When Ni on the Si site in 4H-silicon carbide (4H phase, h site of the Si sublattice, -2 charge state, spin moment 2 μB) is calculated with HSE06 (remark: from a small supercell, whose images affect the defect strongly), the distance from Ni to C (the 3 nearest C) is 2.00 Å, the stretching force constant between Ni and C (the 3 nearest C) is 7.9 eV/Å², the distance from Ni to C (the 4th nearest C) is 2.02 Å and the stretching force constant between Ni and C (the 4th nearest C) is 6.3 eV/Å².